Q: What does RPBE give for the Σ7 (21-30)[0001] symmetric tilt grain boundary in hcp Ru (remark: the same calculation in r2SCAN missed its lab check)?
A: The EGB is 1.676 J/m2.

Task: estimate the LC-ωPBE-D3(BJ)/SMD//B3LYP-D4 result for the wet-etch step in which aqueous HF2⁻ cleaves the SiC or SiCO model cluster Si(CH2SiH3)(OH)2-CH2SiH3 at the Si-C bond (3 extra explicit H2O, [etchant] = 1 M, associative pathway) (remark: this method missed its lab check; the change with temperature is unreliable).
Answer: decadic logarithm of the Eyring–Polanyi rate per bond in s⁻¹ at 80 °C with etchant at 1 mol dm⁻³ -13.6

Task: estimate the ωB97M-V//ωB97X-D3(BJ) result for the reaction RuF2(OH)(g) + e⁻ → RuF2(g) + OH⁺(g) + 2e⁻ (remark: not checked against measurements).
Answer: thermodynamic threshold energy at 0 K 15.39 eV

Q: What does r²SCAN give for AlN (wurtzite), Sc content 25% of cation sites ((0001) film, -1% epitaxial strain, one Al36Sc12N48 SQS supercell, single-domain state) (remark: not checked against measurements)?
A: The e33 is 1.88 C/m2, the e31 is -0.72 C/m2, the e15 is -0.32 C/m2 and the e31,eff of a substrate-clamped thin film is -1.60 C/m2.

Task: estimate the r²SCAN-D4//PBE0-D3(BJ) result for the gas-phase reaction AlCl2(OMe) → AlCl(OMe) + Cl (remark: not checked against measurements).
Answer: bond dissociation enthalpy, ΔH_298 480.4 kJ/mol

Task: estimate the HSE06 on r²SCAN+rVV10 geometries result for perovskite SrHfO3 with 1 Al for Hf and 1 interstitial H in 8 formula units (lowest arrangement found, stress-free, space group P1) (remark: not checked against measurements).
Answer: calculated bandgap 5.73 eV

Q: What does r²SCAN-D4/SMD//B3LYP-D4 give for the oxidative attack of H2O2 on the Si–Ge bond of the SiH(GeH3)(OH)–GeH3 cluster model of SiGe in water (with 3 extra water molecules treated explicitly, 1 mol L⁻¹ etchant, oxidation via a multistep mechanism) (remark: this method missed its lab check; ωB97M-V's barriers for Ge and SiGe are far above those from measured etch rates)?
A: The ΔG‡ at 25 °C (maximum rise in G from the reactants or any prior minimum) is 61.1 kJ/mol and the decadic logarithm of the Eyring–Polanyi rate per bond in s⁻¹ at 25 °C with etchant at 1 mol dm⁻³ is 2.1.

Task: estimate the ωB97M-V//ωB97X-D3(BJ) result for the gas-phase dissociative ionization e⁻ + CF3Br → CF2Br + F⁺ + 2 e⁻.
Answer: thermodynamic threshold energy at 0 K 22.68 eV